Simulation summary

[r2SCAN meta-GGA] cubic Ir3Pb7 [Im-3m], on the lattice of Ir3Sn7: reflectance at 589 nm = 50.67 %, 589 nm refractive index = 4.219, Im(ñ) at 589 nm = 2.640, 193 nm refractive index = 1.250, Im(ñ) at 193 nm = 2.619